{"compound": "clean GaN(000-1) surface with gallium adatoms in a (2×2) arrangement", "system": "reaction NH3(g) → NH2* + H* (dissociative adsorption; NH2 goes to the Ga adatom and H to the N rest atom) at an adatom and the nearest rest atom (bare Ga and bare N), 1.05 nm² cell", "method": "rev-vdW-DF2//r²SCAN+rVV10", "remark": "not checked against measurements", "adsorption energy before reaction (negative if bound) [eV]": -1.26, "reaction energy (from the separated reactants to the product) [eV]": -2.58}
{"compound": "gas-phase dissociative ionization e⁻ + Mo(NtBu)2Br → Mo(NtBu)Br + NtBu⁺ (rearranged) + 2 e⁻", "method": "r²SCAN-D4//ωB97X-D3(BJ)", "remark": "not checked against measurements", "thermochemical threshold energy at 0 K [eV]": 10.33}
{"compound": "B- and P-doped silica glass with B:P:Si = 3:2:14 (simulated as Si28B6P4O75)", "system": "one Ne atom, at one cell's lowest site, centred 2.83 Å from the nearest atom of the undisturbed glass, closest contact Ne to O 2.86 Å, at rest", "method": "r²SCAN+rVV10", "remark": "the glass is a bond-switching model", "harmonic wavenumber of the guest with the glass held still (highest mode) [cm-1]": 110, "harmonic wavenumber of the guest with the glass held still (2nd highest mode) [cm-1]": 60, "harmonic wavenumber of the guest with the glass held still (3rd highest mode) [cm-1]": 60}
{"compound": "IrSnZr", "space_group": "P-62c", "system": "r2SCAN structure", "method": "r2SCAN", "mean Fermi velocity [×10⁵ m/s]": 2.46}
{"compound": "clean Ru(0001)", "system": "C atom (in C11H13Hf; bonded to 3 H and Hf, and to 3 Ru of the surface) of reacted HfCp2Me2 (split into C11H13Hf (on Ru) and CH3 (on Ru)), coverage 0.99 per nm²", "method": "r²SCAN ΔSCF on r²SCAN+rVV10 geometries", "remark": "not checked against measurements; other products may be lower", "core-level C 1s binding-energy shift (relative to C bonded to 3 H and Hf in gaseous HfCp2Me2, after adding the adsorbate-free surface's work function) [eV]": 1.53, "initial-state part of the C 1s shift (relative to C bonded to 3 H and Hf in gaseous HfCp2Me2, after adding the adsorbate-free surface's work function) [eV]": 4.41, "final-state (screening) part of the C 1s shift (relative to C bonded to 3 H and Hf in gaseous HfCp2Me2, after adding the adsorbate-free surface's work function) [eV]": -2.88}
{"compound": "ZrCo3B2", "space_group": "P6/mmm", "method": "r2SCAN", "remark": "not checked against measurements; the lattice has imaginary phonons at 295 K in one or more functionals", "Fermi surface area summed over both spins [Å⁻²]": 29.2, "mean Fermi velocity [×10⁵ m/s]": 4.59, "density of states at the Fermi level [states/(eV atom)]": 0.530}
{"compound": "the aqueous reaction H2O + SiH2(OSiH3)2 → SiH2(OH)(OSiH3) + SiH3(OH)", "system": "undissociated molecules at 1 mol/L in pure water, no explicit solvent", "method": "ωB97M-V/SMD//B3LYP-D4", "remark": "checked against only a few measurements", "Gibbs energy of reaction at 25 °C [kJ/mol]": 3.7, "electronic energy of reaction [kJ/mol]": 17.4}
{"compound": "Sn-doped InGaZnO4 (R3m, 6.25% of In sites, 7.7×10²⁰ cm⁻³)", "system": "crystal with Ga and Zn in separate layers, periodic array of neutral dopants, at the undoped r2SCAN lattice, no spin-orbit coupling", "method": "r2SCAN", "remark": "not checked against measurements", "Fermi level above the conduction band edge (undoped host with as many electrons in rigid bands) [eV]": 1.000, "density of states at the Fermi level (undoped host with as many electrons in rigid bands) [per eV per cm³]": 1.5e+21}
{"compound": "free pair of neutral chlorine and tin atoms", "system": "lowest electronic state found, relative to the separate atoms", "method": "scalar-relativistic CCSD(T)", "remark": "not checked against measurements", "interaction energy (0.4 Å apart) [eV]": 2862.3, "interaction energy (0.45 Å apart) [eV]": 2075.0, "interaction energy (0.6 Å apart) [eV]": 916.5, "interaction energy (0.7 Å apart) [eV]": 545.0, "interaction energy (0.8 Å apart) [eV]": 329.6, "interaction energy (0.9 Å apart) [eV]": 208.0}
{"compound": "amorphous InGaZnO4 of low density (5.53 g/cm³)", "system": "H atom (neighbours Zn at 1.60 Å (which has 2 O), In at 2.01 Å (5 O); nearest O at 2.81 and 2.82 Å) at an O vacancy holding one H (charge 0; as H on metal; the missing O was bonded to 2 In, 1 Ga and 1 Zn; nearest metals Zn at 1.6 Å, In at 2.1 Å, In at 2.7 Å, Ga at 3.2 Å and Zn at 3.5 Å)", "method": "LAK on r²SCAN geometries", "remark": "not checked against measurements; a learned potential made the glass; this form is never the stable one in HSE06", "isotropic ¹H hyperfine coupling [MHz]": 196, "principal ¹H hyperfine value (smallest in size) [MHz]": 191, "principal ¹H hyperfine value (middle in size) [MHz]": 192, "principal ¹H hyperfine value (largest in size) [MHz]": 205}
{"compound": "splitting of adsorbed MoI into molybdenum and iodine adatoms on the (110) face of molybdenum already covered with 8.0 oxygen atoms per square nanometer", "system": "1.12 nm² cell", "method": "harmonic transition-state theory on RPBE//rev-vdW-DF2", "remark": "the layer rearranges into a higher form than its reference, and a lower one may exist; the barrier may be too high, as the path starts above the reactants' lowest state", "log10 of the forward rate constant in s⁻¹ (200 °C)": 1.8, "log10 of the forward rate constant in s⁻¹ (300 °C)": 3.7, "log10 of the forward rate constant in s⁻¹ (400 °C)": 5.0, "log10 of the backward rate constant in s⁻¹ (300 °C, per site at unit coverages)": 8.5}
{"compound": "monoclinic HfO2", "space_group": "P21/c", "system": "C on O's site, threefold O site, charge -2, no free-carrier scattering, averaged over directions", "method": "HSE06 (partly with r²SCAN force constants) + T-matrix and Boltzmann transport", "remark": "the same calculation in r2SCAN missed its lab check on dopants that give free carriers; the defect's scattering is probably a little low; the host's anharmonic force constants fit less well than usual", "threshold defect concentration (lowering the lattice thermal conductivity at 300 K by 10%) [cm⁻³]": 5.2e+19, "threshold defect concentration (lowering the lattice thermal conductivity at 300 K by 50%) [cm⁻³]": 9.4e+20}
{"compound": "pristine TiN(100) after an uptake of 5.6 F atoms nm⁻²", "system": "recoil ejection of TiF from the surface, kick along the outward normal to the group TiF as a whole, which has 5 Ti-N bonds to the surface and whose Ti lies 1.79 Å below the highest atom, 0.71 nm² cell at 0 K, one trajectory after a recoil of 8.993 eV", "method": "r²SCAN molecular dynamics", "rise of the TiF (at 120.88 fs) [Å]": 3.53}
{"compound": "gas-phase dissociative electron attachment e⁻ + As(OMe) → As + OCH3⁻", "method": "PBE0-D3(BJ)//ωB97X-D3(BJ)", "remark": "not checked against measurements", "thermochemical threshold energy at 0 K [eV]": 1.25}
{"compound": "In2O3 (amorphous)", "system": "O atom (bonded to 4 In; 2.95 Å from the defect) at interstitial H (charge -1; as H on metal; nearest metals In at 2.0 Å, In at 2.0 Å, In at 2.6 Å, In at 2.8 Å and In at 3.4 Å)", "method": "r2SCAN", "remark": "such values missed their lab check; a learned potential made the glass; usually not the lowest form at this charge", "quadrupole coupling C_Q of ¹⁷O [MHz]": -3.45, "field-gradient asymmetry η": 0.62}
{"compound": "polar orthorhombic (Pca21) ZrO2 with Sc on 6.25% of the cation sites and compensating vacancies on 1.56% of the O sites", "system": "(111) film at +2% biaxial strain, one quasi-random Zr30Sc2O63 cell", "method": "r²SCAN+rVV10", "remark": "not checked against measurements", "lattice constant a [Å]": 5.303, "lattice constant b [Å]": 5.096, "lattice constant c [Å]": 5.130}
{"compound": "wurtzite AlN", "system": "H_i, net spin 1 μB at charge 0 and 0 μB at charge -1", "method": "r2SCAN", "remark": "one charge is never the lowest (negative U); this method missed its lab check", "transition level above valence band (0/-1) [eV]": 1.87, "transition level below conduction band (0/-1) [eV]": 3.03}
{"compound": "N2H4 adsorbed on an α-cristobalite SiO2(101) slab carrying 4.9 Si-CH3 per nm²", "system": "coverage 0.61 per nm², intact", "method": "r²SCAN+rVV10", "net Bader charge on the adsorbate [e]": 0.01, "vacuum level shift on adsorption [eV]": 0.24}
{"compound": "Si–O bond cleavage in Si(OH)2F-OSiH3 (a cluster model of SiO2) by H3PO4 in aqueous solution", "system": "3 further explicit waters, etchant at 1 mol/L, associative path", "method": "DLPNO-CCSD(T)/CBS//B3LYP-D4 plus ωB97M-V/SMD solvation", "remark": "this method missed its lab check", "Gibbs energy of the reactant complex relative to the separated reactants (25 °C) [kJ/mol]": 23.3, "Gibbs energy of the first transition state relative to the separated reactants (Si-O forms, 25 °C) [kJ/mol]": 47.4, "Gibbs energy of the intermediate relative to the separated reactants (adduct, 25 °C) [kJ/mol]": 46.9, "Gibbs energy of the second transition state relative to the separated reactants (Si-O breaks and H transfer, 25 °C) [kJ/mol]": 81.2, "Gibbs energy of the product complex relative to the separated reactants (25 °C) [kJ/mol]": 30.6}
{"compound": "Ge–O bond cleavage in Ge(OH)3-OGe(OH)3 (a cluster model of GeO2) by H2SO4 in aqueous solution", "system": "3 further explicit waters, etchant at 1 mol/L, its parts already together, associative path", "method": "ωB97M-V/SMD//B3LYP-D4", "remark": "this method missed its lab check", "electronic energy of the third intermediate relative to the separated reactants (adduct) [kJ/mol]": -52.0, "electronic energy of the fourth transition state relative to the separated reactants (Ge-O breaks) [kJ/mol]": -42.5, "electronic energy of the product complex relative to the separated reactants [kJ/mol]": -50.6}
{"compound": "gaseous SiCl3(dmp)", "system": "name: trichloro(3-dimethylaminopropyl)silane", "method": "binary-encounter-Bethe (BEB) theory on Hartree-Fock orbitals with an ωB97M-V threshold", "remark": "not checked against measurements", "total electron-impact ionization cross section at 70 eV [Å²]": 26.6, "total electron-impact ionization cross section at 100 eV [Å²]": 25.8, "total electron-impact ionization cross section at 200 eV [Å²]": 20.3, "total electron-impact ionization cross section at 500 eV [Å²]": 11.8, "total electron-impact ionization cross section at 1000 eV [Å²]": 7.13}
{"compound": "slab of Pca2_1 Hf0.5Zr0.5O2(111) in contact on both sides with the (111) surface of short-circuited platinum electrodes", "system": "4 cation planes thick, ordered alloy, fcc Pt strained to fit the film, abrupt single-domain model, polarization counted from cubic fluorite, planes counted from the interface that the polarization points away from", "method": "r²SCAN+rVV10", "remark": "not checked against measurements; an electrode reconstructed", "out-of-plane polar cation-anion offset in cation plane 1 [Å]": 0.13, "out-of-plane polar cation-anion offset in cation plane 2 [Å]": 0.17, "out-of-plane polar cation-anion offset in cation plane 3 [Å]": 0.17, "out-of-plane polar cation-anion offset in cation plane 4 [Å]": 0.23}
{"compound": "Rh(CH2CHCH2)3/SiH4 thermal ALD process for RhSi on Si-terminated RhSi(011) (MnP type, b < a < c setting)", "system": "doses: 10 Pa for 2 s then 100 Pa for 10 s, with 5 s purges", "method": "a mean-field microkinetic model on r²SCAN+rVV10//rev-vdW-DF2 (worse than guessing on published processes)", "remark": "this model missed its lab check; growth from the precursor alone may be false; the precursor already loosens a ligand as it lands; the model has no sink for the precursor's carbon, so any that stays limits growth; self-limited growth, with solid SiC favoured", "net Rh growth per cycle (100 °C) [atoms/nm²]": 0.16, "net Si growth per cycle (100 °C) [atoms/nm²]": 0.21, "net Rh growth per cycle (200 °C) [atoms/nm²]": 2.0, "net Si growth per cycle (200 °C) [atoms/nm²]": 2.7}
{"compound": "gaseous Mo(NtBu)2Br2", "method": "PBE0-D3(BJ)", "dipole moment [D]": 4.67, "HOMO energy [eV]": -7.18, "computed HOMO-LUMO gap [eV]": 4.83, "zero-point energy [kJ/mol]": 670.9, "standard entropy at 298 K [J/(mol K)]": 583, "harmonic wavenumber of the strongest infrared band [cm-1]": 1267}